r²SCAN run on PdCu in R-3m, No. 166, cell parameters taken from PdAg finished: average nearest-neighbor distance = 2.824 Å, average of the 12 shortest interatomic distances from the Cu site = 2.825 Å
r²SCAN run on TiIrGeSi in Cmmm, No. 65, cell parameters taken from RuIrGeSi finished: average nearest-neighbor distance = 2.522 Å, average of the 13 shortest interatomic distances from the Ti site = 2.754 Å